Simulation summary

PtSi64 in R-3m, Mg_{i} defect; r2SCAN, against HSE06's band edges; donor CTL below the CB minimum 0.41 eV; depth of the deepest CTL from the closest band edge 0.41 eV
TiHf7O16 in P-1, Al_{Hf} defect; r2SCAN, against HSE06's band edges; donor CTL below the CB minimum 3.44 eV; defect acceptor level above the valence band edge 1.13 eV; depth of the deepest CTL from the closest band edge 1.13 eV
Bi2Sr2Se5 in P-3m1, Li_{i} defect; a hydrogen-like model (on r2SCAN+rVV10's band mass) (remark: a hydrogen-like estimate); donor CTL below the CB minimum 0.01 eV; depth of the deepest CTL from the closest band edge 0.01 eV
Mg2AsN3 in Cmc21, Li_{i} defect; r2SCAN, against HSE06's band edges; donor CTL below the CB minimum 0.53 eV; defect acceptor level above the valence band edge 3.58 eV; depth of the deepest CTL from the closest band edge 0.53 eV